Simulation summary

## HfZr2Pt4Ge4 [No. 71], under 8 GPa pressure
MVS results
remark: doubtful: the average over energy may be far from the value at the Fermi level itself, and can even change the other way
electronic density of states near the Fermi level (within about 0.4 eV): 0.293 states/eV per atom

## SiTe2 [No. 205]
HSE06 results
electronic density of states near the Fermi level (within about 0.4 eV): 0.484 states/eV per atom